{"formula": "wolframite-type MgWO4", "sg": "P2/c", "xc": "PET-MAD (a learned potential that was trained on r2SCAN), at its own relaxed structure and not DFT's", "E_form [eV per atom]": -2.66, "experiment": "formation enthalpy -1515.9 kJ/mol, or -2.6185 eV/atom (monoclinic, 298.15 K)"}
{"formula": "cubic lithium iodide", "xc": "r2SCAN0", "elastic stiffness coefficient c33 [GPa]": 35.8, "elastic stiffness coefficient c44 [GPa]": 15.8, "elastic stiffness coefficient c66 [GPa]": 15.8, "experiment": "C44 13.5 GPa (rock salt, single crystal)"}
{"formula": "antifluorite potassium sulphide", "xc": "B3LYP", "a-axis lattice constant [Å]": 7.497, "experiment": "a = 7.39 Å (fluorite, X-ray diffraction)"}
{"formula": "sinoite (disilicon dinitride oxide)", "xc": "r2SCAN0", "computed energy band gap [eV]": 7.68}
{"formula": "filled skutterudite Fe4LaSb12", "xc": "r2SCAN, corrected for spin-orbit coupling", "E_form [eV per atom]": -0.14}
{"formula": "YbP (ytterbium phosphide)", "sg": "Fm-3m, cubic", "xc": "revPBE", "E_form [eV per atom]": -1.14}
{"formula": "cubic strontium fluoride", "sg": "Fm-3m, cubic", "xc": "PBEsol", "a-axis lattice constant [Å]": 5.758, "experiment": "a = 5.804 Å (cubic, X-ray powder diffraction)"}
{"formula": "CaI2 (calcium iodide)", "sg": "P-3m1, trigonal", "case": "structure relaxed with r2SCAN+rVV10", "xc": "evGW0", "computed minimum direct energy gap [eV]": 7.02}